DFT results

Crystal, Functional, Remark, Result
dissociation of adsorbed CH₃C(C)CHC(CH₃)CH₂O into adsorbed CH₃C(C)CHC(CH₃)CHO and H on Ru(101̄1), rev-vdW-DF2, this method missed its lab check, activation energy from the adsorbed reactant 0.58 eV
MoO(OH)(ads) → MoO(ads) + OH(ads) on Mo(321), r2SCAN+rVV10//rev-vdW-DF2, the same calculation in rev-vdW-DF2 missed its lab check, activation energy from the adsorbed reactant 0.59 eV
the reaction CH2CO* → CH2C* + O* on Rh(211), optB88-vdW//rev-vdW-DF2, the same calculation in rev-vdW-DF2 missed its lab check, "activation energy from the adsorbed reactant 0.58 eV; Ea,app (from the gas-phase reactant) -1.40 eV"